Simulation summary

At the DD-RSH-CAM level, Co on the Al site (Co_Al) in indium aluminum arsenide In3AlAs4 (P-43m, #215) (ordered phase of the alloy) (remark: this charge state isn't settled) shows a closest cobalt–arsenic distance, charge state -1 of 2.51 Å and an off-centre displacement of the Co atom at charge -1 of 0.00 Å. At the DD-RSH-CAM level, Co on the In site (Co_In) in zinc-blende InAs (F-43m, #216) (remark: this charge state isn't settled) shows a closest cobalt–arsenic distance, charge state -1 of 2.51 Å and an off-centre displacement of the Co atom at charge -1 of 0.05 Å.